Simulation summary

baddeleyite (zirconium(IV) oxide), Mn substituting for Zr, charge -1, spin 2, about C1 symmetry, nucleus: Zr with 7 O at 2.06 to 2.31 Å, 3.3 Å from the atom with the most spin by HSE06 (remark: not checked against measurements) -> ⁹¹Zr quadrupole coupling constant CQ -27.7 MHz, electric field gradient asymmetry parameter 0.10